First-principles data

With transition-state theory on HSE06-D3(BJ)//r2SCAN+rVV10, we obtain for the reaction O-H* + Ru(EtCp)2 → O-Ru(EtCp)* + EtCpH (Ru(EtCp)2 = bis(ethylcyclopentadienyl)ruthenium) at a full inhibitor layer of butylphosphonic acid (bound by BuPO3H2 + OH* → PC4H10O3* + H2O; 3.4 per nm²) on amorphous SiO2 with 4.1 OH per nm² (1.45 nm² cell, gas at 10 Pa) (remark: not checked against measurements; from a constrained structure, not a true saddle; one patch of a glass that a learned potential made; the slab has a lower form; with estimated vibrations) a lg(k/s⁻¹) for the reaction starting from the adsorbed state, 250 °C of -66.3.